[PBEsol ΔSCF on r²SCAN+rVV10 geometries] α-cristobalite SiO2(101) slab with single (Q3) silanols at a coverage of 4.9 nm⁻², O atom (in C4H10AlO4; bonded to C and O; accepting an H bond from O) of the adsorbed product of the step O-AlMe(OiPr)* + O3 → O-Al(OiPr)(OOOMe)* (earlier: AlMe2(OiPr) monomer binds at O-H and loses Me as CH4), coverage 0.61 × 10¹⁴ cm⁻² (remark: its lab check passed, but had no case like this; the product may have lower forms; less sure, as electrons probably drifted into a level that the hole pulls down): O 1s BE (vs. E_vac of the adsorbate-free surface, one-point calibration to experiment) = 539.70 eV, O 1s core-level shift with respect to the substrate line = 1.76 eV